Calculated properties

Task: estimate the HSE06 result for a sheet of WMoS3Se (+2% uniaxial strain in its plane, at right angles to a shortest lattice vector).
Answer: transverse in-plane strain ε_trans -0.425 %